[r²SCAN] VWO4 [I41md, no. 109], N(O) center (next to 2 V and 1 W), 4.17% N-doped: density of states within about 0.4 eV of the Fermi level = 0.346 states/eV per atom
[PBEsol+SOC] A15 PdV3: density of states within about 0.4 eV of the Fermi level = 1.352 states/eV per atom
[r²SCAN] Zn5Au [P-62m, no. 189]: density of states within about 0.4 eV of the Fermi level = 0.167 states/eV per atom
[WC] ordered LaNiSb0.5P0.5 [P-6m2, no. 187], neutral Sb(P) center, cell size N_atoms = 24: density of states within about 0.4 eV of the Fermi level = 0.641 states/eV per atom
[GGA-PBEsol] ThSi2-type YSi2 [I41/amd, no. 141], vanadium at the Y position, 1/10 substitution: density of states within about 0.4 eV of the Fermi level = 0.462 states/eV per atom, spin polarisation near the Fermi level = 1.51 %, net spin moment of the cell = 1.344 μB, largest spin moment on one atom = 1.089 μB
[r²SCAN+SOC] SnZnLa [P63/mmc, no. 194]: density of states within about 0.4 eV of the Fermi level = 0.223 states/eV per atom
[GGA-PBEsol] ordered MgIn4.5Ga0.5 [P4/mmm, no. 123], Sn(In) center (site 1 of 4), 5.56% Sn-doped: density of states within about 0.4 eV of the Fermi level = 0.430 states/eV per atom
[r²SCAN] FeCo2AlC [P2/m]: density of states within about 0.4 eV of the Fermi level = 0.564 states/eV per atom, spin polarisation near the Fermi level = -33.64 %, largest spin moment on one atom = 2.124 μB